Computed values

[a mean-field microkinetic model on optB88-vdW//rev-vdW-DF2 (worse than guessing on published processes)] thermal ALD of Ru on Ru(0001) from Ru(cymene)(tmm), then O2, then NH3, doses: 10 Pa for 2 s then 100 Pa for 10 s then 100 Pa for 10 s, with 5 s purges, cymene: p-cymene, tmm: trimethylenemethane (remark: this model missed its lab check; the model has no sink for the precursor's carbon, so any that stays limits growth; no growth of Ru, with solid RuO2 favoured; that may be false, as this functional puts deposition too far uphill): net Ru growth per cycle (100 °C) = 0.00 atoms/nm², net Ru growth per cycle (200 °C) = 0.00 atoms/nm²